First-principles data

crystal  space group  case  theory  remark  result
elemental iron (Fe)  Fm-3m  (0 0 1) surface, 13.6 Å slab  PBE  doubtful  DOS near E_F (about ±0.2 eV) 1.897 states/eV per atom
SrAlSnH  P3m1  (11-20) surface, 8.9 Å film  r2SCAN  -  surface formation energy 0.81 J/m²
ordered Mg0.4Zn0.6Te  Imm2  (1 0 0) surface, 6.6 Å slab  PBEsol  -  theoretical electronic band gap 1.72 eV
Zr3Ti2C5  C2/m  -  PBE  -  DOS near E_F (about ±0.2 eV) 0.150 states/eV per atom